Simulation summary

At the PBEsol+U+V level, MnFe2O4 (Mn ferrite) (Imma) (element: Mn) shows an average Hubbard interaction ⟨U⟩ by the linear-response (LR) method of 6.96 eV, a mean linear-response V (metal–ligand) of 0.91 eV and a d-projected weight at the valence-band maximum (VBM) within PBEsol+U+V of 32 %. According to DFT-HSE06, Sc2RuTe2 (I-42d) has a theoretical E_gap of 0.00 eV. At the PBEsol+DMFT at 600 K with a fixed double counting, paramagnetic level, Ti4CrSi3 (I4/mcm) (double counting: fixed, kelvin: 600) shows a DMFT-calculated electronic gap of the paramagnet of 0.0 eV, a DMFT mass renormalization of 1.2, a Sommerfeld parameter γ per f.u. in dynamical mean-field theory (DMFT) of 14.2 mJ/(mol K²), a max. long-lived local moment mz (DMFT, PM phase) of 0.3 μ_B and a largest DMFT instantaneous local moment m_inst along the spin quantisation axis of 2.04 μ_B. At the DFT-r2SCAN level, GdMnB4 (Cmmm) shows a largest atomic magnetic moment of 6.99 μ_B, a volume magnetization μ0M of 1.00 T, an absolute DOS spin polarization at EF of 50 % and an energy advantage of parallel spin alignment over the best alternative arrangement of -52 meV per magnetic atom. According to DFT-r2SCAN, CaAg2 (Imma) has a B0 of 56 GPa. At the r²SCAN+rVV10 level, Cs4NbSbCl12 (P4/mmm) shows a net magnetization of 0.00 μB/atom. At the r²SCAN+U level, Li2VCl4 (Imma) shows a largest atomic magnetic moment of 2.50 μ_B, a volume magnetization μ0M of 0.00 T and an energy advantage of parallel spin alignment over the best alternative arrangement of -10 meV per magnetic atom. According to r²SCAN+rVV10, Ta8CoTe (C2/m) has a formation energy of 0.04 eV/atom. According to DFT-r2SCAN, LuNi3S4 (Pm-3n) (no spin) has an average volume per atom of 15.9 Å³/atom. According to DFT-r2SCAN, LiU3O8 (Amm2) has a net magnetization of 0.00 μB/atom. At the DFT-r2SCAN level, KCuAu3Zn (P-6m2) shows an average volume per atom of 19.8 Å³/atom. At the r²SCAN+rVV10 level, RbTl3(CO3)Cl2 (Pm) (anion: Cl) shows a reaction energy for hydrolysis to HCl of 1.30 eV per H₂O. According to r²SCAN+D4, Li2GdBiI6 (P21/m) (remark: the magnetic order is undecided) has a net magnetization of 0.00 μB/atom. According to DFT-PBE, CuAu-I-type platinum manganese has a net magnetization of 0.00 μB/atom. At the DFT-r2SCAN level, FeCoIr2 (P4mm) (remark: the magnetic order is undecided) shows a net magnetization of 1.31 μB/atom. At the r²SCAN+D4 level, AuAtO2 (C2/m) shows a net magnetization of 0.00 μB/atom.